formula & symmetry & system & theory & remark & result \\
\hline
Sn$_{2}$TeSe & R3m & - & an independent-particle absorption spectrum (r²SCAN, shifted to G0W0's gap) & - & absorption coefficient at 1064 nm 25.46 per μm; birefringence at 1064 nm 0.687; refractive index at 1064 nm 6.69; calculated height of the onset of absorption above the band gap 0.02 eV \\
Nb$_{2}$TeSI$_{2}$ & Imm2 & gap: G0W0, wavelength: 1064, thickness: 500 & an independent-particle absorption spectrum (r²SCAN+rVV10, shifted to G0W0's gap) & on G0W0's gap & absorption coefficient at 1064 nm 2.65 per μm; limiting solar efficiency of a film 500 nm thick 19.7 %; refractive index at 1064 nm 2.95; birefringence at 1064 nm 0.669 \\
NaNbTe2 & R3m & gap: G0W0, wavelength: 1064, thickness: 500 & an independent-particle absorption spectrum (r²SCAN, shifted to G0W0's gap) & on G0W0's gap & absorption coefficient at 1064 nm 9.56 per μm; limiting solar efficiency of a film 500 nm thick 19.3 %; refractive index at 1064 nm 4.49; birefringence at 1064 nm 1.840 \\